Task: estimate the r²SCAN+rVV10 result for cubic zinc-blende Zn₀.₆₇Mg₀.₃₃O with Y substituted on 4.17% of the cation sites and 2.08% of the cation sites left vacant for charge compensation (stress-free, one quasi-random Zn29Mg16Y2O48 cell).
Answer: V/N_cation 23.70 Å3

Q: What does r²SCAN+rVV10 give for polar orthorhombic (Pca21) ZrO₂ with Si on 6.25% of the cation sites (clamped to the polar phase's (111) plane at +1% biaxial strain, in its own lowest orientation, one quasi-random Zr30Si2O64 cell) (remark: the best-oriented polar phase is strongly distorted)?
A: The V/N_cation is 34.07 Å3 and the (σ_xx + σ_yy)/2 with z along the plane normal, tensile positive is 1.3 GPa.

Q: What does r²SCAN+rVV10 give for wurtzite GaN co-doped with Mg (8.33% of cation sites) and Ti (8.33% of cation sites) ((0001) film at -2% biaxial strain, one quasi-random Ga40Mg4Ti4N48 cell)?
A: The V/N_cation is 22.36 Å3, the c/a lattice parameter ratio is 1.668, the mean wurtzite internal parameter u is 0.3730 and the (σ_xx + σ_yy)/2 with z along the plane normal, tensile positive is -8.7 GPa.

Q: What does r²SCAN+rVV10 give for gadolinium-doped ZrO₂ in the polar Pca2_1 phase, Gd on 6.25% of cation sites with compensating V_O on 1.56% of O sites ((001) film at +3% biaxial strain, one quasi-random Zr30Gd2O63 cell, uniform polarization reversal through the tetragonal structure) (remark: the tetragonal structure is no minimum here, so the path may pass by others; 4f levels left out)?
A: The transition-state cell volume normalized per cation site is 36.00 Å3 and the calculated VBM–CBM gap (at the transition state) is 3.92 eV.

Task: estimate the r²SCAN+rVV10 result for monoclinic (P21/c) ZrO2 with Ba on 3.12% of the cation sites and compensating vacancies on 1.56% of the O sites (clamped to the polar phase's (001) plane at +2% biaxial strain, in its own lowest orientation, one quasi-random Zr31BaO63 cell).
Answer: V/N_cation 35.51 Å3 and (σ_xx + σ_yy)/2 with z along the plane normal, tensile positive -0.6 GPa

Q: What does r²SCAN+rVV10 give for o-ZrO₂ (Pca2₁, polar) ((001) film at +1% biaxial strain, uniform polarization reversal with oxygen crossing the cation planes, through Pbcm)?
A: The transition-state cell volume normalized per cation site is 33.32 Å3 and the calculated VBM–CBM gap (at the transition state) is 4.26 eV.

Q: What does r²SCAN+rVV10 give for o-HfO₂ (Pca2₁, polar) (clamped to the polar phase's (001) plane at +1% biaxial strain, in its own lowest orientation)?
A: The V/N_cation is 33.41 Å3 and the (σ_xx + σ_yy)/2 with z along the plane normal, tensile positive is 3.1 GPa.

Q: What does r²SCAN+rVV10 give for AlN in the flat-layer P6_3/mmc-type hexagonal structure (planarity imposed), with Ca on 8.33% and Si on 8.33% of cation sites (clamped to the wurtzite phase's (0001) plane at -3% biaxial strain, one quasi-random Al40Ca4Si4N48 cell)?
A: The V/N_cation is 22.05 Å3, the c/a lattice parameter ratio is 1.801 and the (σ_xx + σ_yy)/2 with z along the plane normal, tensile positive is -14.3 GPa.

Q: What does r²SCAN+rVV10 give for magnesium-doped HfO₂ in the polar Pca2_1 phase, Mg on 6.25% of cation sites with compensating V_O on 3.12% of O sites (stress-free, one quasi-random Hf30Mg2O62 cell, uniform polarization reversal with oxygen crossing the cation planes, through Pbcm)?
A: The transition-state cell volume normalized per cation site is 32.49 Å3 and the calculated VBM–CBM gap (at the transition state) is 3.95 eV.

Task: estimate the r²SCAN+rVV10 result for rock salt AlN with Zn on 25% of the cation sites and Ta on 12.5% of the cation sites (stress-free, one quasi-random Al30Zn12Ta6N48 cell).
Answer: V/N_cation 18.21 Å3

Q: What does r²SCAN+rVV10 give for wurtzite AlN with Sc on 50% of the cation sites ((0001) film at -2% biaxial strain, one quasi-random Al24Sc24N48 cell)?
A: The V/N_cation is 23.91 Å3, the c/a lattice parameter ratio is 1.513, the mean wurtzite internal parameter u is 0.4004 and the (σ_xx + σ_yy)/2 with z along the plane normal, tensile positive is -3.3 GPa.

Q: What does r²SCAN+rVV10 give for gallium-doped Hf₀.₅Zr₀.₅O₂ in the polar Pca2_1 phase, Ga on 6.25% of cation sites with compensating V_O on 1.56% of O sites (clamped to the polar phase's (001) plane at +3% biaxial strain, in its own lowest orientation, one quasi-random Hf15Zr15Ga2O63 cell)?
A: The V/N_cation is 34.55 Å3 and the (σ_xx + σ_yy)/2 with z along the plane normal, tensile positive is 7.8 GPa.

Task: estimate the r²SCAN+rVV10 result for wurtzite GaN co-doped with Mg (16.7% of cation sites) and Zr (16.7% of cation sites) (stress-free, one quasi-random Ga32Mg8Zr8N48 cell, lowest unconstrained path found for polarization reversal in 48 formula units).
Answer: transition-state cell volume normalized per cation site 24.79 Å3, transition-state c/a ratio 1.590 and calculated VBM–CBM gap (at the transition state) 1.88 eV

Task: estimate the r²SCAN+rVV10 result for wurtzite AlN co-doped with Mg (16.7% of cation sites) and Hf (16.7% of cation sites) (stress-free, one quasi-random Al32Mg8Hf8N48 cell, lowest unconstrained path found for polarization reversal in 48 formula units).
Answer: transition-state cell volume normalized per cation site 23.02 Å3, transition-state c/a ratio 1.539 and calculated VBM–CBM gap (at the transition state) 2.51 eV

Task: estimate the r²SCAN+rVV10 result for Ca-doped wurtzite ZnO with Ca on 25% of cation sites ((0001) film at -3% biaxial strain, one quasi-random Zn36Ca12O48 cell).
Answer: V/N_cation 25.08 Å3, c/a lattice parameter ratio 1.658, mean wurtzite internal parameter u 0.3739 and (σ_xx + σ_yy)/2 with z along the plane normal, tensile positive -4.2 GPa

Q: What does r²SCAN+rVV10 give for polar orthorhombic (Pca21) ZrO2 with Al on 6.25% of the cation sites, Ge on 3.12% of the cation sites and compensating vacancies on 1.56% of the O sites (stress-free, one quasi-random Zr29Al2GeO63 cell) (remark: the polar phase is strongly distorted)?
A: The V/N_cation is 33.48 Å3 and the mean anion polar displacement (fluorite reference) is 0.193 Å.

Task: estimate the r²SCAN+rVV10 result for polar orthorhombic (Pca21) Hf₀.₅Zr₀.₅O₂ with Ce on 6.25% of the cation sites ((111) film at -1% biaxial strain, one quasi-random Hf15Zr15Ce2O64 cell, lowest unconstrained path found for polarization reversal in 32 formula units).
Answer: transition-state cell volume normalized per cation site 33.84 Å3 and calculated VBM–CBM gap (at the transition state) 2.60 eV

Q: What does r²SCAN+rVV10 give for (Lu, Nb):ZrO₂, antipolar orthorhombic Pbca, Lu/(all cations) = 6.25%, Nb/(all cations) = 6.25% (stress-free, one quasi-random Zr28Lu2Nb2O64 cell)?
A: The V/N_cation is 33.62 Å3.

Task: estimate the r²SCAN+rVV10 result for wurtzite ZnO with Ca on 33.3% of the cation sites (stress-free, one quasi-random Zn32Ca16O48 cell, lowest unconstrained path found for polarization reversal in 48 formula units).
Answer: transition-state cell volume normalized per cation site 26.46 Å3, transition-state c/a ratio 1.467 and calculated VBM–CBM gap (at the transition state) 2.08 eV

Q: What does r²SCAN+rVV10 give for polar orthorhombic (Pca21) ZrO₂ with Ge on 6.25% of the cation sites ((001) film at -3% biaxial strain, one quasi-random Zr30Ge2O64 cell, uniform polarization reversal through the tetragonal structure)?
A: The transition-state cell volume normalized per cation site is 32.43 Å3 and the calculated VBM–CBM gap (at the transition state) is 4.31 eV.

Task: estimate the r²SCAN+rVV10 result for zincblende Al₀.₇₅Sc₀.₂₅N with 8.33% B cation substitution (stress-free, one quasi-random Al32Sc12B4N48 cell).
Answer: V/N_cation 22.01 Å3

Q: What does r²SCAN+rVV10 give for layered hexagonal (held flat) AlN with Y on 8.33% of the cation sites (stress-free, one quasi-random Al44Y4N48 cell)?
A: The V/N_cation is 20.59 Å3 and the c/a lattice parameter ratio is 1.266.

Q: What does r²SCAN+rVV10 give for polar orthorhombic ZrO₂ (space group Pca2_1) with 6.25% of the cations replaced by Y and 6.25% by Ta (stress-free, one quasi-random Zr28Y2Ta2O64 cell, uniform polarization reversal with oxygen crossing the cation planes, through Pbcm)?
A: The transition-state cell volume normalized per cation site is 33.20 Å3 and the calculated VBM–CBM gap (at the transition state) is 4.20 eV.

Task: estimate the r²SCAN+rVV10 result for aluminum-doped ZrO₂, antipolar orthorhombic phase (Pbca), 12.5% of cation sites doped, 3.12% of oxygen sites vacant as compensation (stress-free, one quasi-random Zr28Al4O62 cell).
Answer: V/N_cation 32.87 Å3

Task: estimate the r²SCAN+rVV10 result for Sr-doped wurtzite ZnO with Sr on 16.7% of cation sites (stress-free, one quasi-random Zn40Sr8O48 cell).
Answer: V/N_cation 25.61 Å3, c/a lattice parameter ratio 1.584 and mean wurtzite internal parameter u 0.3849

Task: estimate the r²SCAN+rVV10 result for Y-doped wurtzite GaN with Y on 33.3% of cation sites ((0001) film at +2% biaxial strain, one quasi-random Ga32Y16N48 cell, uniform polarization reversal through the layered hexagonal structure).
Answer: transition-state cell volume normalized per cation site 25.81 Å3, transition-state c/a ratio 1.432 and calculated VBM–CBM gap (at the transition state) 1.70 eV

Q: What does r²SCAN+rVV10 give for polar orthorhombic (Pca21) ZrO₂ with Si on 3.12% of the cation sites (stress-free, one quasi-random Zr31SiO64 cell, lowest unconstrained path found for polarization reversal in 32 formula units)?
A: The transition-state cell volume normalized per cation site is 33.91 Å3 and the calculated VBM–CBM gap (at the transition state) is 4.39 eV.

Task: estimate the r²SCAN+rVV10 result for ZrO₂, polar orthorhombic Pca21 structure, O sublattice 1.56% vacant with no charge compensation (stress-free, Zr32O63 cell, uniform polarization reversal with the polar and spacer layers swapping roles).
Answer: transition-state cell volume normalized per cation site 33.94 Å3 and calculated VBM–CBM gap (at the transition state) 1.60 eV

Task: estimate the r²SCAN+rVV10 result for wurtzite GaN with Er on 8.33% of the cation sites (stress-free, one quasi-random Ga44Er4N48 cell).
Answer: V/N_cation 23.50 Å3, c/a lattice parameter ratio 1.614 and mean wurtzite internal parameter u 0.3791

Q: What does r²SCAN+rVV10 give for wurtzite Al₀.₆₇Sc₀.₃₃N with 4.17% of the anions replaced by As (stress-free, one quasi-random Al32Sc16N46As2 cell)?
A: The V/N_cation is 23.77 Å3, the c/a lattice parameter ratio is 1.544 and the mean wurtzite internal parameter u is 0.3920.

Q: What does r²SCAN+rVV10 give for (Sc, Nb):HfO₂, antipolar orthorhombic Pbca, Sc/(all cations) = 6.25%, Nb/(all cations) = 6.25% (stress-free, one quasi-random Hf28Sc2Nb2O64 cell)?
A: The V/N_cation is 32.68 Å3.

Task: estimate the r²SCAN+rVV10 result for wurtzite ZnO with Li on 16.7% of the cation sites and Al on 16.7% of the cation sites (stress-free, one quasi-random Zn32Li8Al8O48 cell).
Answer: V/N_cation 22.30 Å3, c/a lattice parameter ratio 1.597 and mean wurtzite internal parameter u 0.3814